First-principles data

Task: estimate the the study of adsorption in HSE06+D4 (starting from r2SCAN's structures) result for the (11-21) surface of Sc3CuAl3Si2 [P-62m].
Answer: adsorption energy of CH3 by HSE06+D4 -0.34 eV